Computed values

We ran r2SCAN on Au-doped Σ3 (112)[1-10] symmetric tilt grain boundary in bcc Mo (solute coverage of one atom per 0.73 nm²) (remark: this method missed its lab check) and found that its minimum segregation energy over all sites, relative to a substitutional site in bulk Mo (negative if bound) is -0.54 eV.